DFT results

- ordered NiGe$_{0.5}$Si$_{0.5}$ (P2$_1$/m), +2% uniaxial strain parallel to [010]: DFT (PBE) DOS near E$_F$ (about ±0.2 eV) 0.300 states/eV per atom, ΔE vs. the undeformed cell 1.676 meV/atom, axial stress under uniaxial loading (tensile positive) 1.832 GPa
- NbAg (P4/mmm), on the lattice of NbRu: WC DOS near E$_F$ (about ±0.2 eV) 1.054 states/eV per atom